{"formula": "Y2CuGa5", "sg": "I4mm", "xc": "r²SCAN", "mean Bader charge (Y) [e]": 1.55, "mean Bader charge (Cu) [e]": -0.50, "mean Bader charge (Ga) [e]": -0.52}
{"formula": "MgCr2Ir3 intermetallic", "sg": "P4/mmm, #123", "xc": "r²SCAN", "mean Bader charge (Mg) [e]": 1.59, "mean Bader charge (Cr) [e]": 1.02, "mean Bader charge (Ir) [e]": -1.21}
{"formula": "Zr3NiRu2 intermetallic", "sg": "P4/mmm, #123", "xc": "r²SCAN", "mean Bader charge (Zr) [e]": 1.49, "mean Bader charge (Ni) [e]": -1.30, "mean Bader charge (Ru) [e]": -1.58}
{"formula": "lanthanum palladium antimonide (La2Pd8Sb)", "sg": "Amm2, #38", "xc": "r²SCAN", "mean Bader charge (La) [e]": 1.68, "mean Bader charge (Pd) [e]": -0.45, "mean Bader charge (Sb) [e]": 0.21}
{"formula": "Ag2BiMnS4", "sg": "Pmn21", "xc": "r²SCAN", "mean Bader charge (Ag) [e]": 0.44, "mean Bader charge (Bi) [e]": 1.30, "mean Bader charge (Mn) [e]": 1.24, "mean Bader charge (S) [e]": -0.86}
{"formula": "Zr2V3Pt intermetallic", "sg": "P63/mmc, #194", "xc": "r²SCAN", "mean Bader charge (Zr) [e]": 1.30, "mean Bader charge (V) [e]": -0.02, "mean Bader charge (Pt) [e]": -2.56}
{"formula": "SrFePdAl5 intermetallic", "sg": "Imm2, #44", "xc": "r²SCAN", "mean Bader charge (Sr) [e]": 1.35, "mean Bader charge (Fe) [e]": -2.96, "mean Bader charge (Pd) [e]": -3.42, "mean Bader charge (Al) [e]": 1.01}
{"formula": "Au3InGe", "sg": "P21/m", "xc": "r²SCAN", "mean Bader charge (Au) [e]": -0.42, "mean Bader charge (In) [e]": 0.78, "mean Bader charge (Ge) [e]": 0.50}
{"formula": "K2UGeO6", "sg": "P42/m, #84", "xc": "r²SCAN", "mean Bader charge (K) [e]": 0.87, "mean Bader charge (U) [e]": 3.05, "mean Bader charge (Ge) [e]": 2.43, "mean Bader charge (O) [e]": -1.20}
{"formula": "KCu(HSeO3)2Br", "sg": "P2/c", "xc": "r²SCAN+U", "mean Bader charge (K) [e]": 0.89, "mean Bader charge (Cu) [e]": 1.23, "mean Bader charge (H) [e]": 0.65, "mean Bader charge (Se) [e]": 2.07, "mean Bader charge (Br) [e]": -0.71, "mean Bader charge (O) [e]": -1.14}
{"formula": "Sc2PdGa9", "sg": "P4/mmm", "xc": "r²SCAN", "mean Bader charge (Sc) [e]": 1.42, "mean Bader charge (Pd) [e]": -0.59, "mean Bader charge (Ga) [e]": -0.25}
{"formula": "ordered Ba1.5Sr1.5Zn2", "sg": "Amm2, #38", "xc": "r²SCAN", "mean Bader charge (Ba) [e]": 0.93, "mean Bader charge (Sr) [e]": 0.96, "mean Bader charge (Zn) [e]": -1.32}
{"formula": "C16H19N2Sb", "sg": "P-1, #2", "xc": "r²SCAN+rVV10", "mean Bader charge (N) [e]": -1.42, "mean Bader charge (H) [e]": 0.04, "mean Bader charge (C) [e]": 0.02, "mean Bader charge (Sb) [e]": 1.66}
{"formula": "Ba2Au4Ge3Bi", "sg": "P-4m2, #115", "xc": "r²SCAN", "mean Bader charge (Ba) [e]": 1.34, "mean Bader charge (Au) [e]": -0.76, "mean Bader charge (Ge) [e]": 0.07, "mean Bader charge (Bi) [e]": 0.16}
{"formula": "Sc6As2S", "sg": "C2/m, #12", "xc": "r²SCAN", "mean Bader charge (Sc) [e]": 1.02, "mean Bader charge (As) [e]": -2.16, "mean Bader charge (S) [e]": -1.81}
{"formula": "calcium silver fluoride (Ca2Ag3F7)", "sg": "Cmc21, #36", "xc": "r²SCAN", "mean Bader charge (Ag) [e]": 0.75, "mean Bader charge (Ca) [e]": 1.68, "mean Bader charge (F) [e]": -0.80}